Calculated properties

We ran r²SCAN on Sr4Ir2In3 [C2/m] and found that its 4d-projected local density of states at the Fermi level per eV per strontium atom is 0.45, its 5d-projected local density of states at the Fermi level per eV per iridium atom is 0.50, its 5s-projected local density of states at the Fermi level per eV per indium atom is 0.037 and its 5p-projected local density of states at the Fermi level per eV per indium atom is 0.53.
When ScIn2F6 [P-1] is calculated with r²SCAN, the 3d-projected local density of states at the Fermi level per eV per scandium atom is 0.008, the 5s-projected local density of states at the Fermi level per eV per indium atom is 0.11, the 5p-projected local density of states at the Fermi level per eV per indium atom is 0.091 and the 2p-projected local density of states at the Fermi level per eV per fluorine atom is 0.012.
We ran r²SCAN on PaSi2 [P6/mmm] and found that its 6d-projected local density of states at the Fermi level per eV per protactinium atom is 0.42, its 5f-projected local density of states at the Fermi level per eV per protactinium atom is 1.81 and its 3p-projected local density of states at the Fermi level per eV per silicon atom is 0.19.
When Zr3FeB7 [Cmcm] is calculated with r²SCAN, the 4d-projected local density of states at the Fermi level per eV per zirconium atom is 0.43, the 3d-projected local density of states at the Fermi level per eV per iron atom is 1.00 and the 2p-projected local density of states at the Fermi level per eV per boron atom is 0.089.
We ran r²SCAN on Ni5Cu2Ga [I4/mmm] and found that its 3d-projected local density of states at the Fermi level per eV per nickel atom is 0.63, its 3d-projected local density of states at the Fermi level per eV per copper atom is 0.18, its 4s-projected local density of states at the Fermi level per eV per gallium atom is 0.088 and its 4p-projected local density of states at the Fermi level per eV per gallium atom is 0.17.
We ran r²SCAN+rVV10 on NH4AuI3 [P-1] and found that its 2p-projected local density of states at the Fermi level per eV per nitrogen atom is 0.001, its 1s-projected local density of states at the Fermi level per eV per hydrogen atom is 0.001, its 5d-projected local density of states at the Fermi level per eV per gold atom is 0.15 and its 5p-projected local density of states at the Fermi level per eV per iodine atom is 0.15.
We ran r²SCAN on NiRu2Ir3 [C2/m] and found that its 3d-projected local density of states at the Fermi level per eV per nickel atom is 0.87, its 4d-projected local density of states at the Fermi level per eV per ruthenium atom is 0.90 and its 5d-projected local density of states at the Fermi level per eV per iridium atom is 0.76.
When MnCrO4 (manganese(II) chromate) [P2/c] is calculated with r²SCAN+U, the 3d-projected local density of states at the Fermi level per eV per manganese atom is 0.023, the 3d-projected local density of states at the Fermi level per eV per chromium atom is 0.19 and the 2p-projected local density of states at the Fermi level per eV per oxygen atom is 0.087.
We ran r²SCAN on AcRuAsH [P4/nmm] and found that its 6d-projected local density of states at the Fermi level per eV per actinium atom is 0.73, its 5f-projected local density of states at the Fermi level per eV per actinium atom is 0.12, its 4d-projected local density of states at the Fermi level per eV per ruthenium atom is 0.59, its 4s-projected local density of states at the Fermi level per eV per arsenic atom is 0.021, its 4p-projected local density of states at the Fermi level per eV per arsenic atom is 0.19 and its 1s-projected local density of states at the Fermi level per eV per hydrogen atom is 0.022.
When YSc2Pt3 [P4/mmm] is calculated with r²SCAN, the 4d-projected local density of states at the Fermi level per eV per yttrium atom is 0.61, the 3d-projected local density of states at the Fermi level per eV per scandium atom is 0.56 and the 5d-projected local density of states at the Fermi level per eV per platinum atom is 0.23.
When PaRuAsH [P4/nmm] is calculated with r²SCAN, the 6d-projected local density of states at the Fermi level per eV per protactinium atom is 0.43, the 5f-projected local density of states at the Fermi level per eV per protactinium atom is 1.39, the 4d-projected local density of states at the Fermi level per eV per ruthenium atom is 0.47, the 4s-projected local density of states at the Fermi level per eV per arsenic atom is 0.012, the 4p-projected local density of states at the Fermi level per eV per arsenic atom is 0.13 and the 1s-projected local density of states at the Fermi level per eV per hydrogen atom is 0.007.
We ran r²SCAN on NbPtCu4 [F-43m] and found that its 4d-projected local density of states at the Fermi level per eV per niobium atom is 1.38, its 5d-projected local density of states at the Fermi level per eV per platinum atom is 0.44 and its 3d-projected local density of states at the Fermi level per eV per copper atom is 0.16.
We ran r²SCAN on Ti3V3C [Fd-3m] and found that its 3d-projected local density of states at the Fermi level per eV per titanium atom is 0.84, its 3d-projected local density of states at the Fermi level per eV per vanadium atom is 1.09 and its 2p-projected local density of states at the Fermi level per eV per carbon atom is 0.14.
We ran r²SCAN on Ba8PtAgAu2 [P2/m] and found that its 5d-projected local density of states at the Fermi level per eV per barium atom is 0.75, its 5d-projected local density of states at the Fermi level per eV per platinum atom is 0.056, its 4d-projected local density of states at the Fermi level per eV per silver atom is 0.014 and its 5d-projected local density of states at the Fermi level per eV per gold atom is 0.022.
When BaIrP [Cmce] is calculated with r²SCAN, the 5d-projected local density of states at the Fermi level per eV per barium atom is 0.31, the 5d-projected local density of states at the Fermi level per eV per iridium atom is 0.37 and the 3p-projected local density of states at the Fermi level per eV per phosphorus atom is 0.26.
When SrLa2P [R3m] is calculated with r²SCAN+rVV10, the 4d-projected local density of states at the Fermi level per eV per strontium atom is 0.26, the 5d-projected local density of states at the Fermi level per eV per lanthanum atom is 0.34, the 4f-projected local density of states at the Fermi level per eV per lanthanum atom is 0.032 and the 3p-projected local density of states at the Fermi level per eV per phosphorus atom is 0.029.
When Sr3Au2Al3 [Cmcm] is calculated with r²SCAN, the 4d-projected local density of states at the Fermi level per eV per strontium atom is 0.60, the 5d-projected local density of states at the Fermi level per eV per gold atom is 0.092 and the 3p-projected local density of states at the Fermi level per eV per aluminum atom is 0.73.
We ran r²SCAN on Ca5PtGe2 [I4/mcm] and found that its 3d-projected local density of states at the Fermi level per eV per calcium atom is 0.24, its 5d-projected local density of states at the Fermi level per eV per platinum atom is 0.037, its 4s-projected local density of states at the Fermi level per eV per germanium atom is 0.007 and its 4p-projected local density of states at the Fermi level per eV per germanium atom is 0.18.
When La3ZnGa [Cmcm] is calculated with r²SCAN, the 5d-projected local density of states at the Fermi level per eV per lanthanum atom is 0.74, the 4f-projected local density of states at the Fermi level per eV per lanthanum atom is 0.11, the 3d-projected local density of states at the Fermi level per eV per zinc atom is 0.009, the 4s-projected local density of states at the Fermi level per eV per gallium atom is 0.039 and the 4p-projected local density of states at the Fermi level per eV per gallium atom is 0.38.
When La2Rh3PtGe4 [P-4m2] is calculated with r²SCAN, the 5d-projected local density of states at the Fermi level per eV per lanthanum atom is 0.63, the 4f-projected local density of states at the Fermi level per eV per lanthanum atom is 0.067, the 4d-projected local density of states at the Fermi level per eV per rhodium atom is 0.55, the 5d-projected local density of states at the Fermi level per eV per platinum atom is 0.41, the 4s-projected local density of states at the Fermi level per eV per germanium atom is 0.027 and the 4p-projected local density of states at the Fermi level per eV per germanium atom is 0.38.
When HgSbAs [P3m1] is calculated with r²SCAN+rVV10, the 5d-projected local density of states at the Fermi level per eV per mercury atom is 0.008, the 5s-projected local density of states at the Fermi level per eV per antimony atom is 0.041, the 5p-projected local density of states at the Fermi level per eV per antimony atom is 0.30, the 4s-projected local density of states at the Fermi level per eV per arsenic atom is 0.029 and the 4p-projected local density of states at the Fermi level per eV per arsenic atom is 0.26.
We ran r²SCAN on Sc2MgRh5Si2 [P4/mbm] and found that its 3d-projected local density of states at the Fermi level per eV per scandium atom is 0.33, its 4d-projected local density of states at the Fermi level per eV per rhodium atom is 0.20 and its 3p-projected local density of states at the Fermi level per eV per silicon atom is 0.13.
When K2Cd2PuTe4 [C2/m] is calculated with r²SCAN+rVV10, the 4d-projected local density of states at the Fermi level per eV per cadmium atom is 0.001, the 6d-projected local density of states at the Fermi level per eV per plutonium atom is 0.061, the 5f-projected local density of states at the Fermi level per eV per plutonium atom is 2.01, the 5s-projected local density of states at the Fermi level per eV per tellurium atom is 0.007 and the 5p-projected local density of states at the Fermi level per eV per tellurium atom is 0.042.
When ZrTaIr2 [Pmma] is calculated with r²SCAN, the 4d-projected local density of states at the Fermi level per eV per zirconium atom is 0.64, the 5d-projected local density of states at the Fermi level per eV per tantalum atom is 0.78 and the 5d-projected local density of states at the Fermi level per eV per iridium atom is 0.35.